Si, oxygen-carbon pair (O$_\text{i}$–C$_\text{i}$), charge +1, spin 1/2, about Cs symmetry, nucleus: Si with 4 Si at 2.33 to 2.36 Å, 3.16 Å from the atom with the most spin, mean of 2 alike
functional: r²SCAN on HSE06 geometries
remark: sensitive to the k-mesh
N↑ − N↓ in the atom's Voronoi cell: 0.038 electrons